Simulation summary

Compound & Space group & Theory & Average volume per atom [Å^3/atom] \\
\hline
Ti5Mo4Ni & P4/mmm & PET-OMat-S (machine-learned potential) & 15 \\
KAlSTe & I212121 & DFT-PBEsol & 30 \\